First-principles data

H-terminated Si(100)-(2×1) (one H per dimer atom), band of the Hf-N stretch of N bonded to two C and Hf (mixed with the rock of CH3 bonded to N; 2 modes per cell) at the reacting site after the step Si-H* + HfCp(NMe2)3 → Si-Hf(C5H5)(NMe2)2* + HNMe2, 1.2 nm² surface cell by r2SCAN+rVV10 (remark: the product may have lower forms) -> ω_harm (intensity-weighted mean) 541 1/cm, harmonic wavenumber after deuteration (H → D) 479 1/cm
(0001)-oriented β-Si₃N₄ with 6.0 NH₂ and 6.0 NH surface species per nm², band of the Mo-C stretch of C bonded to Mo and O (the higher in wavenumber of 2 such; one mode per cell) at the reacting site after the step Mo(CO)6 → Mo(CO)5* + CO, 1.5 nm² surface cell by r2SCAN+rVV10 (remark: such values missed their lab check in r2SCAN+rVV10; the product may have lower forms) -> wave number (harmonic) 475 1/cm, harmonic wavenumber after deuteration (H → D) 475 1/cm
amorphous SiO2 with 4.1 OH per nm², band of the bend of OH bonded to Si (mixed with the Si-O stretch of OH bonded to Si; motion of the slab's own bonds; the 2nd highest in wavenumber of 4 such; one mode per cell) at the reacting site before the step O-H* + SiMe2(NMe2)2 → O-SiMe(NMe2)2* + CH4, 1.5 nm² cell by rev-vdW-DF2 (remark: such values missed their lab check in r2SCAN+rVV10; one small patch, and a learned potential made the glass) -> wave number (harmonic) 1039 1/cm